Calculated properties

Within TASK, CsI2 (C2/m, monoclinic) (-2% biaxial strain in the (100) plane) is found to have a calculated smallest direct gap of 2.103 eV.
Ca2MgF6 (I4/mmm) was studied in WC (remark: without LO-TO splitting), where its highest zone-center phonon frequency equals 652 cm-1.
Al2GaBN4 (I-42m, tetragonal) was studied in PET-OMAD-S (machine-learned potential), where its shear modulus (Hill average) equals 147.2 GPa, its Young's modulus (Hill average) equals 361.5 GPa, its elastic constant C11 equals 350.6 GPa, its elastic constant C12 equals 158.4 GPa, its elastic constant C13 equals 158.1 GPa and its elastic constant C33 equals 340.2 GPa.
SiP (P-3m1, trigonal) (+1% biaxial strain in the (0001) plane) was studied in optB88-vdW, where its energy relative to the unstrained cell equals 2.317 meV/atom and its mean in-plane stress, positive in tension equals 1.732 GPa.